bilayer of α-In2Se3-type In2S3 (fourfold side down) on α-In2Se3-type In2S3 (fourfold side up) in AcBbA AbBcA stacking, compressed along the stacking direction at 2 GPa, stacking written bottom first, anions in caps by HSE06-D3(BJ) on r2SCAN+rVV10 geometries (remark: not checked against measurements; a layer's own planes slip at some shifts, so it may keep its form only by symmetry; sensitive to the layer spacing, which this method didn't relax) => energy (enthalpy) relative to AcBbA BcCaB stacking 246.08 meV per unit cell